DFT results

Q: What does r2SCAN give for an inverse Heusler Fe2NiSi(111) slab (top layer a half-occupied layer of Ni, then Fe)?
A: The work function is 4.30 eV.

Q: What does r2SCAN give for an alpha-Ga(110) slab (top layer Ga, then Ga)?
A: The work function is 4.44 eV.
Measurements on Ga (Cmce) find a work function of 4.2 eV (metallic).

Q: What does r2SCAN+rVV10 give for an In2SnBi2(113) slab (C2/m) (top layer In (out of InBi), then Bi (out of InBi) and In)?
A: The work function is 4.12 eV.

Task: estimate the r2SCAN+rVV10 result for a BaAuAs(10-10) slab (P6_3/mmc) (top layer AuAs, then 2 Ba).
Answer: work function 4.49 eV

Q: What does r2SCAN give for the (10-11) surface of TmCd2 (P6/mmm) (ending in Cd over Tm)?
A: The work function is 3.76 eV.

Q: What does r2SCAN give for the (010) surface of Ba4AgZn3 (Pmm2) (ending in Ba2AgZn over Ba2Zn2)?
A: The work function is 2.35 eV.

Q: What does r2SCAN give for the (010) surface of Bi5Cu4S10 (C2/m) (ending in Bi5Cu4S10 over Bi5Cu4S10)?
A: The work function is 5.03 eV.

Task: estimate the r2SCAN result for a Sr3CoIrO6(01-12) slab (R-3c) (top layer a half-occupied layer of SrCo, then O).
Answer: work function 2.72 eV